DFT results

Crystal & Space group & System & Theory & Remark & Formation energy [eV] \\
\hline
Co$_2$Ga$_3$ & P$\bar{3}$m1 & neutral Ga interstitial ($\mathrm{Ga_{i}}$), supercell of 30 atoms, under gallium-rich conditions & PBEsol & - & 0.1 \\
IrCoNi$_2$Al$_4$ & I4mm & neutral vacant Ni site ($\mathrm{Va_{Ni}}$) (14-fold site), relative to the pure elements, supercell of 32 atoms & PBEsol & - & 1.2 \\
Sn$_4$PtS$_2$Se$_8$ & P3m1 & neutral Sn antisite on the S site ($\mathrm{Sn_{S}}$) (next to 3 Pt), relative to the pure elements, supercell of 45 atoms & r2SCAN+rVV10 & - & 0.6 \\
Ca2Pt7CuP3 & I-4m2 & neutral H interstitial, 26-atom cell, from the pure elements & HSE06 & doubtful: it includes the strain energy of another functional's geometry & 0.6 \\
Ta$_2$MoSi$_2$C$_5$ & P3m1 & neutral vacant Si site ($\mathrm{Va_{Si}}$) (site 2 of 2), relative to the pure elements, supercell of 40 atoms & PBEsol & - & 4.8 \\
In$_5$GaP$_4$Sb$_2$ & C222 & neutral vacant In site ($\mathrm{Va_{In}}$) (site 3 of 3), relative to the pure elements, supercell of 24 atoms & r2SCAN+D3(BJ)-ATM & - & 3.7 \\
trititanium aluminide & P6$_3$/mmc & neutral Al antisite on the Ti site ($\mathrm{Al_{Ti}}$), supercell of 24 atoms, under aluminum-rich conditions & rev-vdW-DF2 & doubtful: it includes the strain energy of another functional's geometry & -0.6 \\
EuAu$_2$Ge$_2$ & I4/mmm & neutral vacant Ge site ($\mathrm{Va_{Ge}}$), relative to the pure elements, supercell of 25 atoms & PET-OMat-S (machine-learned potential) & - & 0.8 \\
TiNbW₂Al₁₂ & #47 & neutral Ti-on-Al antisite defect (TiAl) (site 4 of 6), relative to the pure elements, supercell of 32 atoms & PBEsol & - & 0.5 \\
ordered Sn$_{0.2}$Si$_{0.8}$ & I$\bar{4}$m2 & neutral vacant Sn site ($\mathrm{Va_{Sn}}$), supercell of 30 atoms, under tin-rich conditions & r2SCAN & - & 2.6 \\
ordered Sc$_{0.5}$Al$_{0.5}$N & P2/m & neutral vacant N site ($\mathrm{Va_{N}}$) (site 3 of 4), relative to the pure elements, supercell of 24 atoms & r2SCAN & - & 4.1 \\
SrInSn4 & Immm & neutral Sr vacancy, 24-atom cell, from the pure elements & r2SCAN+SOC & doubtful: it includes the strain energy of another functional's geometry & 2.9 \\
Pb8SSe3Te4 & R-3m & neutral Pb vacancy (next to 3 Se and 3 Te), 32-atom cell, from the pure elements & r2SCAN & - & 2.4 \\
CaIr2Ge2 & I4/mmm & neutral Ar interstitial, 25-atom cell, from the pure elements & r2SCAN+SOC & doubtful: it includes the strain energy of another functional's geometry & 7.1 \\
Cs3RbCd2Pb2 & Pm & neutral Pb-on-Cd antisite, 32-atom cell, from the pure elements & PBEsol & - & 0.3 \\
La2PtAuZn4 & Amm2 & neutral Pt-on-La antisite (next to 3 Au and 10 Zn), 32-atom cell, from the pure elements & PET-MAD-S 1.6 (machine-learned potential) & - & 1.8 \\